r2SCAN on HSE06 geometries gives O-site C (CO) in alpha-quartz SiO$_{2}$ (charge +1, spin 1/2, about C1 symmetry, nucleus: Si with 3 O at 1.61 to 1.64 Å and 1 C at 1.85 Å, 1.85 Å from the atom with the most spin) (remark: this charge is never the stable one; the isotropic part lacks core polarization) a Si-29 contact hyperfine constant of 36.8 MHz and an A$_{dip}$(²⁹Si) (A∥ = A$_{iso}$ + 2A_dip) of -2.76 MHz.

DD-PBE0 on HSE06 geometries gives Si-site C paired with a N-site vacancy (CSi–VN) in beta-Si$_{3}$N$_{4}$ (charge 0, spin 1/2, on the N site with 3 Si at a mean 1.73 Å, about Cs symmetry, nucleus: Si with 4 N at 1.73 to 1.74 Å, 5.17 Å from the atom with the most spin, mean of 2 alike) (remark: the isotropic part lacks core polarization) a Si-29 contact hyperfine constant of -5.43 MHz and an A$_{dip}$(²⁹Si) (A∥ = A$_{iso}$ + 2A_dip) of -0.36 MHz.